Within DFT (PBEsol), NbFeP (space group F-43m) (remark: doubtful) is found to have a static relative permittivity of 39.
ScCu2AlO4 (space group P-3m1) (on the lattice of ScCu2GaO4) was studied in DFT (PBE), where its static relative permittivity equals 13.
Li$_{2}$SnF$_{6}$ (space group No. 162) (uniaxial ε_[11$\bar{2}$0] = +1%, ε$_{⊥}$ = 0) was studied in DFT (PBE), where its static relative permittivity equals 8.
Within DFT (r2SCAN), AgCl (space group No. 194) is found to have a static relative permittivity of 9. Experimentally, AgCl (Fm-3m) has a static permittivity of 11.2 (298 K, at 1 MHz).